* CuSeO3 (P4/nmm): r2SCAN+rVV10 compression modulus 63 GPa